Relaxed structures from a DFT study of the reaction Ge-O-H* + LaCp3 → Ge-O-La(C5H5)2* + CpH (next cycle's ligand exchange; following O-H* + GeCl4 → O-GeCl3* + HCl and then O-GeCl3* + H2O → O-GeCl2(OH)* + HCl and then O-GeCl2(OH)* + H2O → O-GeCl(OH)2* + HCl and then O-GeCl(OH)2* + H2O → O-Ge(OH)3* + HCl; the grafted Ge is bonded to one O of the surface) on α-cristobalite SiO2(101) with 4.9 single silanols per nm²

They can include metastable forms, forms that only their symmetry keeps from distorting, and reference structures, such as a clean host or a free molecule. Many lattices were held, and may come from another functional. Learned potentials proposed many of the starting structures, and made any amorphous part.

A slab (1 Ge, 18 H, 67 O and 32 Si atoms), relaxed in r2SCAN+rVV10 with the first 40 atoms held:
118
Lattice="12.8567 0 0 -2.0524 12.6918 0 0 0 27.5" pbc="T T F"
H 7.08 2.814 6
H 3.353 5.987 6
H -0.375 9.16 6
H 8.755 12.333 6
H 1.73 0.184 6.474
H 10.859 3.357 6.474
H 7.132 6.53 6.474
H 3.405 9.703 6.474
O 5.86 1.102 7.332
O 2.133 4.275 7.332
O 11.262 7.448 7.332
O 7.535 10.621 7.332
Si 6.589 2.542 7.355
Si 2.862 5.715 7.355
Si -0.866 8.888 7.355
Si 8.264 12.061 7.355
Si 2.254 0.294 7.843
O 9.266 0.518 7.774
Si 11.383 3.467 7.843
O 5.539 3.691 7.774
Si 7.656 6.64 7.843
O 1.812 6.864 7.774
Si 3.929 9.813 7.843
O 10.942 10.037 7.774
O 0 2.816 7.898
O 9.129 5.989 7.898
O 5.402 9.162 7.898
O 1.675 12.335 7.898
Si 5.232 0.017 8.345
O 2.383 1.84 8.29
Si 1.505 3.19 8.345
O 11.512 5.013 8.29
Si 10.634 6.363 8.345
O 7.785 8.186 8.29
Si 6.907 9.536 8.345
O 4.058 11.358 8.29
O 7.806 2.577 8.414
O 4.078 5.75 8.414
O 0.351 8.923 8.414
O 9.48 12.096 8.414
Si 5.379 4.897 8.843
Si 1.648 8.063 8.847
Si 10.776 11.238 8.844
Si 9.104 1.719 8.854
O 10.41 2.671 8.867
O 6.682 5.85 8.866
O 2.952 9.021 8.867
O -0.772 12.189 8.87
O 5.233 0.618 9.847
O 1.533 3.803 9.842
O 10.703 7.007 9.821
O 6.963 10.172 9.832
O 5.184 4.332 10.34
O 1.445 7.451 10.324
O 10.542 10.638 10.322
O 8.895 1.154 10.353
Si 0.962 3.557 11.334
O 9.368 5.278 11.252
Si 10.114 6.712 11.288
O 5.553 8.498 11.251
Si 6.371 9.891 11.302
Si 4.697 0.417 11.355
O 0.221 2.122 11.364
O 1.87 11.699 11.482
O 3.7 1.621 11.747
O -0.081 4.732 11.709
O 9.045 7.871 11.65
O 5.358 11.081 11.705
Si 9.504 1.308 11.849
Si 5.793 4.526 11.824
Si 2.027 7.632 11.821
O -0.225 10.126 11.845
Si -1.695 10.787 11.805
O 10.975 0.654 11.91
O 7.256 3.862 11.924
O 3.498 6.962 11.93
O 2.188 9.197 12.189
O -1.548 12.335 12.238
O 9.623 2.856 12.298
Si 8.776 4.229 12.338
O 5.928 6.085 12.252
Si 5.002 7.411 12.308
O 5.948 0.48 12.381
Si 12.487 1.001 12.372
O 2.172 3.625 12.407
O 11.286 6.754 12.396
O 7.55 9.853 12.41
Si 1.256 10.502 12.378
Si 3.504 2.822 12.82
O 4.795 3.789 12.848
Si -0.253 5.903 12.822
O 1.026 6.892 12.842
Si 8.89 9.023 12.775
O 10.173 10.006 12.825
Si 5.168 12.265 12.787
O 8.529 0.509 12.865
O 8.917 4.829 13.84
O 5.102 8.137 13.766
O 12.544 1.546 13.894
O 1.212 10.854 13.943
H 8.696 5.754 13.997
O 8.712 8.308 14.229
O 3.304 2.268 14.334
O -0.394 5.319 14.32
O 4.822 11.632 14.257
H 5.034 10.699 14.382
H 0.174 0.991 14.524
H 11.884 4.563 14.457
H 5.042 7.582 14.548
H 4.043 1.746 14.715
H 9.402 8.477 14.875
H 2.155 1.152 14.991
H 3.344 12.397 15.112
O 1.799 0.299 15.337
Ge 1.093 11.865 15.347
O 4.601 0.171 15.442
O 0.902 10.717 16.649
H 0.72 11.162 17.483

A slab (10 C, 1 Ge, 27 H, 1 La, 67 O and 32 Si atoms), relaxed in r2SCAN+rVV10 with the first 40 atoms held:
138
Lattice="12.8567 0 0 -2.0524 12.6918 0 0 0 27.5" pbc="T T F"
H 7.08 2.814 6
H 3.353 5.987 6
H -0.375 9.16 6
H 8.755 12.333 6
H 1.73 0.184 6.474
H 10.859 3.357 6.474
H 7.132 6.53 6.474
H 3.405 9.703 6.474
O 5.86 1.102 7.332
O 2.133 4.275 7.332
O 11.262 7.448 7.332
O 7.535 10.621 7.332
Si 6.589 2.542 7.355
Si 2.862 5.715 7.355
Si -0.866 8.888 7.355
Si 8.264 12.061 7.355
Si 2.254 0.294 7.843
O 9.266 0.518 7.774
Si 11.383 3.467 7.843
O 5.539 3.691 7.774
Si 7.656 6.64 7.843
O 1.812 6.864 7.774
Si 3.929 9.813 7.843
O 10.942 10.037 7.774
O 0 2.816 7.898
O 9.129 5.989 7.898
O 5.402 9.162 7.898
O 1.675 12.335 7.898
Si 5.232 0.017 8.345
O 2.383 1.84 8.29
Si 1.505 3.19 8.345
O 11.512 5.013 8.29
Si 10.634 6.363 8.345
O 7.785 8.186 8.29
Si 6.907 9.536 8.345
O 4.058 11.358 8.29
O 7.806 2.577 8.414
O 4.078 5.75 8.414
O 0.351 8.923 8.414
O 9.48 12.096 8.414
Si 9.101 1.719 8.846
Si 10.779 11.244 8.845
O 10.411 2.669 8.868
Si 5.376 4.889 8.851
O 6.681 5.844 8.866
Si 1.653 8.066 8.856
O 2.956 9.019 8.866
O -0.773 12.195 8.868
O 5.273 0.666 9.823
O 1.564 3.802 9.836
O 10.648 6.975 9.845
O 6.924 10.17 9.829
O 8.878 1.131 10.332
O 5.161 4.288 10.332
O 10.558 10.698 10.346
O 1.469 7.493 10.357
O 1.896 11.582 11.186
Si 4.672 0.337 11.284
O 0.167 2.08 11.252
Si 0.95 3.504 11.289
O 9.323 5.211 11.276
Si 10.052 6.653 11.31
O 5.632 8.386 11.251
Si 6.349 9.835 11.299
O -0.099 4.68 11.642
O 3.617 1.486 11.7
O 8.997 7.793 11.745
O 5.281 10.967 11.735
Si 9.437 1.272 11.84
Si 5.72 4.418 11.846
Si -1.718 10.804 11.849
O 10.916 0.622 11.935
Si 2.018 7.657 11.876
O -0.235 10.195 11.92
O 7.192 3.759 11.953
O 3.493 7.029 12.03
Si 12.424 1.023 12.313
O 9.586 2.813 12.299
O 5.861 5.969 12.271
O 2.114 9.203 12.324
Si 1.284 10.59 12.318
O 5.867 0.342 12.374
O 2.097 3.491 12.421
Si 8.699 4.171 12.357
O 11.247 6.661 12.407
Si 5.039 7.355 12.361
O 7.565 9.887 12.361
O -1.638 12.345 12.379
O 8.457 0.457 12.824
Si 3.423 2.643 12.826
O 4.709 3.628 12.823
Si -0.267 5.835 12.762
O 1 6.83 12.834
Si 8.848 9.007 12.804
O 10.166 9.945 12.801
Si 5.118 12.173 12.799
O 1.362 11.362 13.711
O 12.546 1.681 13.826
O 8.686 4.798 13.848
O 5.173 8.017 13.839
H 12.393 2.633 13.933
O -0.493 5.05 14.174
H 9.44 5.3 14.171
H 8.851 11.718 14.203
O 3.137 2.037 14.293
H 6.04 7.969 14.26
O 8.603 8.382 14.281
O 4.94 11.646 14.326
H 4.515 10.797 14.517
H 3.875 1.555 14.745
H -0.043 5.336 14.975
H 8.788 8.99 15.015
H 5.705 0.139 15.18
C 9.126 11.648 15.248
H 10.722 10.075 15.283
Ge 1.715 11.636 15.414
O 4.819 0.377 15.509
H 1.457 3.802 15.511
O 2.7 10.211 15.786
C 10.075 10.759 15.82
La 0.502 0.592 16.083
H 9.867 0.497 16.173
H 11.704 3.618 16.269
O 0.286 11.977 16.257
C 8.582 12.432 16.287
C 1.068 3.342 16.411
H 2.843 10.094 16.731
C -0.292 3.225 16.797
C 10.108 11 17.212
H 2.934 2.588 17.358
C 1.856 2.689 17.381
C 9.188 12.031 17.5
H 10.745 10.494 17.926
C -0.337 2.496 18.004
C 0.989 2.158 18.363
H 8.967 12.427 18.482
H 11.626 2.253 18.563
H 1.289 1.607 19.245

A slab (10 C, 1 Ge, 27 H, 1 La, 67 O and 32 Si atoms), relaxed in r2SCAN+rVV10 with the first 40 atoms held:
138
Lattice="12.8567 0 0 -2.0524 12.6918 0 0 0 27.5" pbc="T T F"
H 7.08 2.814 6
H 3.353 5.987 6
H -0.375 9.16 6
H 8.755 12.333 6
H 1.73 0.184 6.474
H 10.859 3.357 6.474
H 7.132 6.53 6.474
H 3.405 9.703 6.474
O 5.86 1.102 7.332
O 2.133 4.275 7.332
O 11.262 7.448 7.332
O 7.535 10.621 7.332
Si 6.589 2.542 7.355
Si 2.862 5.715 7.355
Si -0.866 8.888 7.355
Si 8.264 12.061 7.355
Si 2.254 0.294 7.843
O 9.266 0.518 7.774
Si 11.383 3.467 7.843
O 5.539 3.691 7.774
Si 7.656 6.64 7.843
O 1.812 6.864 7.774
Si 3.929 9.813 7.843
O 10.942 10.037 7.774
O 0 2.816 7.898
O 9.129 5.989 7.898
O 5.402 9.162 7.898
O 1.675 12.335 7.898
Si 5.232 0.017 8.345
O 2.383 1.84 8.29
Si 1.505 3.19 8.345
O 11.512 5.013 8.29
Si 10.634 6.363 8.345
O 7.785 8.186 8.29
Si 6.907 9.536 8.345
O 4.058 11.358 8.29
O 7.806 2.577 8.414
O 4.078 5.75 8.414
O 0.351 8.923 8.414
O 9.48 12.096 8.414
Si 9.103 1.724 8.839
O 10.414 2.669 8.868
Si 5.379 4.892 8.851
O 6.681 5.848 8.864
Si 1.65 8.064 8.855
O 2.955 9.017 8.866
Si 10.775 11.237 8.854
O -0.775 12.19 8.869
O 5.269 0.643 9.836
O 1.553 3.795 9.841
O 10.711 7 9.821
O 6.905 10.163 9.839
O 8.869 1.159 10.331
O 5.199 4.297 10.338
O 1.453 7.479 10.349
O 10.522 10.685 10.352
O 9.312 5.226 11.154
Si 10.057 6.661 11.248
O 1.844 11.587 11.192
Si 4.642 0.331 11.294
O 0.217 2.053 11.296
Si 0.967 3.497 11.307
O 5.555 8.449 11.291
Si 6.324 9.872 11.318
O 8.994 7.815 11.605
O 3.617 1.511 11.698
O -0.113 4.65 11.665
Si 9.449 1.32 11.824
O 5.321 11.051 11.774
O 10.914 0.647 11.907
Si 5.731 4.467 11.858
Si 1.982 7.646 11.873
O -0.282 10.149 11.903
Si 11.088 10.755 11.867
O 7.219 3.849 12.027
O 3.454 7.013 12.04
Si 12.426 0.997 12.328
O 9.624 2.865 12.279
Si 8.753 4.23 12.309
O 5.851 6.025 12.264
O 2.078 9.194 12.311
Si 1.23 10.574 12.31
O 5.816 0.333 12.413
O 2.123 3.526 12.427
O 11.209 6.644 12.385
Si 4.986 7.387 12.384
O 7.541 9.866 12.384
O -1.691 12.292 12.403
O 8.445 0.559 12.823
Si 3.447 2.665 12.836
O 4.73 3.657 12.82
Si -0.303 5.826 12.76
O 0.96 6.822 12.83
Si 8.809 8.937 12.758
O 10.12 9.887 12.831
Si 5.116 12.257 12.833
O 1.304 11.335 13.7
O 12.503 1.635 13.85
O 8.922 4.972 13.759
O 5.071 8.008 13.878
H -0.386 2.598 13.957
H 8.522 11.754 13.997
H 9.795 4.901 14.166
O -0.582 5.074 14.185
H 8.645 7.241 14.192
O 8.482 8.193 14.166
O 3.167 2.084 14.301
H 5.946 8.129 14.267
O 4.912 11.763 14.375
H 3.786 1.472 14.767
H 5.72 11.704 14.905
H -0.093 5.317 14.979
C 8.541 11.825 15.077
H 3.348 12.626 15.327
H 9.477 1.032 15.458
H 1.297 3.558 15.457
Ge 1.342 11.515 15.46
H 2.751 9.72 15.621
O 4.521 0.193 15.655
H 9.664 9.999 15.687
C 10.005 0.17 15.849
C 9.14 10.903 15.964
O -0.198 11.935 16.043
O 1.992 10.029 16.133
La 0.002 0.491 16.177
H 11.551 3.669 16.277
C 0.879 3.169 16.377
C -0.475 3.21 16.8
C 8.195 12.578 17.21
H 2.683 2.266 17.309
C 8.933 11.373 17.281
C 1.623 2.477 17.355
C 12.296 2.543 18.041
H 9.91 0.475 18.051
H 9.252 10.877 18.19
C 0.733 2.083 18.38
H 11.401 2.423 18.636
H 0.999 1.545 19.282

A slab (10 C, 1 Ge, 27 H, 1 La, 67 O and 32 Si atoms), relaxed in r2SCAN+rVV10 with the first 40 atoms held:
138
Lattice="12.8567 0 0 -2.0524 12.6918 0 0 0 27.5" pbc="T T F"
H 7.08 2.814 6
H 3.353 5.987 6
H -0.375 9.16 6
H 8.755 12.333 6
H 1.73 0.184 6.474
H 10.859 3.357 6.474
H 7.132 6.53 6.474
H 3.405 9.703 6.474
O 5.86 1.102 7.332
O 2.133 4.275 7.332
O 11.262 7.448 7.332
O 7.535 10.621 7.332
Si 6.589 2.542 7.355
Si 2.862 5.715 7.355
Si -0.866 8.888 7.355
Si 8.264 12.061 7.355
Si 2.254 0.294 7.843
O 9.266 0.518 7.774
Si 11.383 3.467 7.843
O 5.539 3.691 7.774
Si 7.656 6.64 7.843
O 1.812 6.864 7.774
Si 3.929 9.813 7.843
O 10.942 10.037 7.774
O 0 2.816 7.898
O 9.129 5.989 7.898
O 5.402 9.162 7.898
O 1.675 12.335 7.898
Si 5.232 0.017 8.345
O 2.383 1.84 8.29
Si 1.505 3.19 8.345
O 11.512 5.013 8.29
Si 10.634 6.363 8.345
O 7.785 8.186 8.29
Si 6.907 9.536 8.345
O 4.058 11.358 8.29
O 7.806 2.577 8.414
O 4.078 5.75 8.414
O 0.351 8.923 8.414
O 9.48 12.096 8.414
Si 9.102 1.721 8.847
O 10.412 2.668 8.868
Si 5.379 4.892 8.851
O 6.682 5.847 8.864
Si 1.651 8.065 8.856
O 2.955 9.019 8.866
Si 10.776 11.239 8.853
O -0.775 12.191 8.869
O 5.26 0.658 9.826
O 1.543 3.79 9.843
O 10.695 6.994 9.825
O 6.92 10.176 9.828
O 8.87 1.155 10.341
O 5.192 4.31 10.344
O 1.464 7.491 10.357
O 10.532 10.691 10.353
O 9.299 5.225 11.178
O 5.558 8.437 11.237
O 1.819 11.62 11.199
Si 4.63 0.359 11.284
O 0.16 2.076 11.298
Si 0.933 3.508 11.303
Si 10.038 6.666 11.254
Si 6.313 9.868 11.29
O -0.124 4.685 11.648
O 8.974 7.822 11.608
O 3.607 1.544 11.677
O 5.274 11.029 11.713
Si 9.412 1.304 11.854
Si 5.711 4.484 11.868
Si 1.979 7.677 11.885
O -0.291 10.177 11.945
Si 11.076 10.774 11.874
O 10.883 0.647 11.965
O 7.194 3.86 12.048
O 3.452 7.054 12.078
Si 12.401 1.014 12.348
O 9.578 2.852 12.306
Si 8.73 4.231 12.331
O 5.835 6.039 12.28
O 2.072 9.229 12.309
Si 1.225 10.607 12.326
O 5.818 0.36 12.383
O 2.082 3.526 12.433
O 11.195 6.668 12.388
Si 4.996 7.417 12.374
O 7.513 9.88 12.374
O -1.702 12.314 12.404
O 8.405 0.521 12.836
Si 3.419 2.684 12.824
O 4.693 3.687 12.825
Si -0.314 5.852 12.754
O 0.947 6.852 12.832
Si 8.782 8.954 12.753
O 10.097 9.899 12.818
Si 5.082 12.211 12.801
O 1.307 11.372 13.719
O 8.903 4.974 13.779
O 5.147 8.105 13.837
O 12.53 1.655 13.865
H -0.414 2.614 13.973
H 9.773 4.895 14.191
O -0.591 5.09 14.175
H 8.644 7.282 14.223
H 6.04 8.166 14.206
O 8.432 8.223 14.161
H 8.688 11.764 14.232
O 3.155 2.07 14.285
O 4.9 11.657 14.316
H 4.529 10.779 14.483
H 3.864 1.55 14.738
H -0.087 5.31 14.965
H 5.625 0.095 15.224
C 8.938 11.727 15.285
H 1.372 3.727 15.424
H 10.369 10.021 15.418
Ge 1.616 11.622 15.434
O 4.741 0.348 15.543
O 2.576 10.186 15.816
C 9.805 10.802 15.91
H 9.752 0.69 16.121
La 0.36 0.563 16.167
O 0.17 11.966 16.248
H 11.632 3.63 16.266
C 8.411 12.581 16.282
C 0.996 3.319 16.355
C -0.354 3.249 16.786
H 2.691 10.054 16.763
H 2.875 2.575 17.28
C 1.801 2.698 17.332
C 9.814 11.083 17.293
C 8.952 12.181 17.524
C -0.376 2.58 18.028
H 10.385 10.551 18.044
C 0.953 2.234 18.363
H 8.729 12.621 18.487
H 11.6 2.382 18.624
H 1.268 1.721 19.263

A slab (10 C, 1 Ge, 27 H, 1 La, 67 O and 32 Si atoms), relaxed in r2SCAN+rVV10 with the first 40 atoms held:
138
Lattice="12.8567 0 0 -2.0524 12.6918 0 0 0 27.5" pbc="T T F"
H 7.08 2.814 6
H 3.353 5.987 6
H -0.375 9.16 6
H 8.755 12.333 6
H 1.73 0.184 6.474
H 10.859 3.357 6.474
H 7.132 6.53 6.474
H 3.405 9.703 6.474
O 5.86 1.102 7.332
O 2.133 4.275 7.332
O 11.262 7.448 7.332
O 7.535 10.621 7.332
Si 6.589 2.542 7.355
Si 2.862 5.715 7.355
Si -0.866 8.888 7.355
Si 8.264 12.061 7.355
Si 2.254 0.294 7.843
O 9.266 0.518 7.774
Si 11.383 3.467 7.843
O 5.539 3.691 7.774
Si 7.656 6.64 7.843
O 1.812 6.864 7.774
Si 3.929 9.813 7.843
O 10.942 10.037 7.774
O 0 2.816 7.898
O 9.129 5.989 7.898
O 5.402 9.162 7.898
O 1.675 12.335 7.898
Si 5.232 0.017 8.345
O 2.383 1.84 8.29
Si 1.505 3.19 8.345
O 11.512 5.013 8.29
Si 10.634 6.363 8.345
O 7.785 8.186 8.29
Si 6.907 9.536 8.345
O 4.058 11.358 8.29
O 7.806 2.577 8.414
O 4.078 5.75 8.414
O 0.351 8.923 8.414
O 9.48 12.096 8.414
Si 9.103 1.722 8.84
Si 5.377 4.896 8.846
O 10.41 2.671 8.87
O 6.684 5.845 8.866
Si 1.653 8.064 8.855
O 2.953 9.025 8.866
Si 10.774 11.235 8.85
O -0.774 12.187 8.87
O 1.533 3.796 9.844
O 10.691 6.987 9.832
O 6.977 10.2 9.811
O 5.237 0.615 9.853
O 8.857 1.141 10.323
O 5.171 4.334 10.344
O 10.53 10.633 10.328
O 1.5 7.474 10.35
O 5.628 8.418 11.16
Si 0.989 3.552 11.347
O 9.416 5.249 11.315
Si 10.132 6.699 11.315
Si 6.363 9.852 11.252
Si 4.675 0.384 11.35
O 0.251 2.116 11.398
O 1.808 11.688 11.415
O 5.279 10.987 11.645
O -0.053 4.729 11.725
O 9.054 7.847 11.683
O 10.974 0.636 11.805
Si 9.5 1.27 11.798
O 3.713 1.599 11.781
Si 5.796 4.509 11.826
Si -1.739 10.772 11.828
O 7.261 3.836 11.886
Si 2.046 7.678 11.864
O -0.27 10.108 11.886
O 3.532 7.064 12.046
O 2.155 9.241 12.249
O 9.598 2.8 12.302
Si 8.772 4.191 12.349
O 5.94 6.06 12.259
Si 5.075 7.422 12.32
O -1.582 12.32 12.256
O 5.924 0.378 12.397
Si 12.456 0.989 12.361
O 2.213 3.632 12.401
O 11.318 6.763 12.405
O 7.528 9.889 12.369
Si 1.206 10.543 12.392
Si 5.175 12.183 12.713
O 8.535 0.42 12.786
Si -0.225 5.905 12.834
Si 8.83 9.017 12.777
O 10.121 9.989 12.841
Si 3.519 2.801 12.856
O 4.829 3.747 12.863
O 1.045 6.902 12.858
O 8.858 4.867 13.825
O 5.265 8.174 13.763
O 12.379 1.51 13.89
O 1.188 10.996 13.924
H 7.015 2.397 14.012
H 6.155 8.11 14.144
O 8.44 8.372 14.222
H 4.979 10.548 14.247
O 5.003 11.517 14.218
O -0.369 5.318 14.331
O 3.269 2.272 14.362
H 0.052 0.981 14.518
H 8.538 4.307 14.55
H 12.012 4.491 14.452
H 8.876 7.548 14.467
H 3.896 1.647 14.812
H 1.957 1.194 14.974
H 9.332 1.536 15.118
C 7.272 2.414 15.064
O 1.571 0.33 15.233
Ge 0.909 11.942 15.383
C 8.482 1.947 15.649
O 4.355 0.226 15.679
H 5.445 3.302 15.978
C 6.435 2.88 16.104
H 0.499 9.879 16.251
La 6.506 0.057 16.413
H 4.006 9.324 16.375
H 6.599 10.037 16.574
O 0.56 10.762 16.631
C 8.38 2.119 17.046
C 4.425 10.013 17.1
C 5.789 10.383 17.207
C 7.113 2.685 17.328
H 9.144 1.874 17.773
C 3.714 10.664 18.131
H 6.743 2.956 18.31
H 2.649 10.586 18.309
C 5.919 11.264 18.301
H 6.841 11.711 18.652
C 4.634 11.447 18.868
H 4.403 12.05 19.737

A slab (10 C, 1 Ge, 27 H, 1 La, 67 O and 32 Si atoms), relaxed in r2SCAN+rVV10 with the first 40 atoms held:
138
Lattice="12.8567 0 0 -2.0524 12.6918 0 0 0 27.5" pbc="T T F"
H 7.08 2.814 6
H 3.353 5.987 6
H -0.375 9.16 6
H 8.755 12.333 6
H 1.73 0.184 6.474
H 10.859 3.357 6.474
H 7.132 6.53 6.474
H 3.405 9.703 6.474
O 5.86 1.102 7.332
O 2.133 4.275 7.332
O 11.262 7.448 7.332
O 7.535 10.621 7.332
Si 6.589 2.542 7.355
Si 2.862 5.715 7.355
Si -0.866 8.888 7.355
Si 8.264 12.061 7.355
Si 2.254 0.294 7.843
O 9.266 0.518 7.774
Si 11.383 3.467 7.843
O 5.539 3.691 7.774
Si 7.656 6.64 7.843
O 1.812 6.864 7.774
Si 3.929 9.813 7.843
O 10.942 10.037 7.774
O 0 2.816 7.898
O 9.129 5.989 7.898
O 5.402 9.162 7.898
O 1.675 12.335 7.898
Si 5.232 0.017 8.345
O 2.383 1.84 8.29
Si 1.505 3.19 8.345
O 11.512 5.013 8.29
Si 10.634 6.363 8.345
O 7.785 8.186 8.29
Si 6.907 9.536 8.345
O 4.058 11.358 8.29
O 7.806 2.577 8.414
O 4.078 5.75 8.414
O 0.351 8.923 8.414
O 9.48 12.096 8.414
Si 5.379 4.898 8.844
Si 1.649 8.065 8.845
Si 10.776 11.238 8.846
Si 9.104 1.72 8.855
O 10.411 2.67 8.867
O 6.683 5.849 8.865
O 2.953 9.021 8.868
O -0.772 12.189 8.87
O 1.562 3.804 9.835
O 10.699 6.997 9.827
O 6.964 10.174 9.828
O 5.213 0.602 9.856
O 5.176 4.342 10.342
O 1.442 7.463 10.328
O 10.543 10.647 10.328
O 8.89 1.166 10.358
O 5.534 8.501 11.233
O 0.209 2.116 11.325
Si 0.955 3.548 11.304
O 9.328 5.288 11.256
Si 10.085 6.715 11.288
Si 6.352 9.894 11.291
Si 4.672 0.42 11.366
O 1.827 11.712 11.518
O -0.102 4.729 11.621
O 9.041 7.893 11.642
O 3.689 1.641 11.748
O 5.341 11.095 11.671
Si 5.767 4.556 11.833
Si 1.999 7.642 11.833
Si -1.732 10.797 11.827
O 10.952 0.682 11.936
Si 9.478 1.328 11.861
O -0.264 10.133 11.905
O 7.221 3.878 11.95
O 3.469 6.985 11.976
O 2.137 9.202 12.234
O 9.588 2.875 12.317
O 5.902 6.114 12.25
Si 4.982 7.444 12.324
O -1.583 12.346 12.26
O 5.925 0.474 12.39
Si 12.472 1.024 12.364
O 2.131 3.628 12.412
Si 8.741 4.25 12.359
O 11.26 6.725 12.402
O 7.516 9.855 12.412
Si 1.218 10.522 12.428
Si 3.479 2.843 12.821
O 4.751 3.829 12.845
Si -0.275 5.861 12.765
O 0.98 6.882 12.832
Si 8.85 9.02 12.792
O 10.125 10.023 12.836
Si 5.151 12.258 12.775
O 8.503 0.515 12.865
O 5.096 8.208 13.755
O 12.56 1.624 13.869
O 8.888 4.858 13.854
H 8.659 5.781 14.021
O 1.191 10.861 13.997
O -0.383 5.173 14.229
O 8.657 8.291 14.225
O 4.822 11.59 14.233
O 3.283 2.299 14.336
H 12.138 4.27 14.269
H 5.034 10.65 14.319
H 0.188 1.072 14.506
H 4.633 7.841 14.521
H -1.022 8.274 14.472
H 2.483 8.494 14.644
H 4.021 1.761 14.705
H 2.146 1.172 14.95
H 9.37 8.415 14.872
H 3.336 12.45 15.062
O 1.785 0.326 15.307
O 4.604 0.244 15.384
H 1.435 6.144 15.439
Ge 1.101 11.917 15.406
C 11.473 8.331 15.493
C 2.618 8.029 15.614
H 10.975 10.499 15.705
C 2.041 6.806 16.043
C 11.011 9.507 16.139
H 11.6 6.222 16.186
C 11.349 7.25 16.405
C 3.342 8.58 16.699
H 3.878 9.522 16.698
O 0.988 10.903 16.781
La 0.609 8.829 17.323
C 2.394 6.616 17.395
C 10.636 9.159 17.454
C 10.84 7.765 17.614
C 3.194 7.713 17.804
H 2.128 5.761 18.004
H 10.228 9.834 18.196
H 10.607 7.186 18.5
H 3.65 7.842 18.778
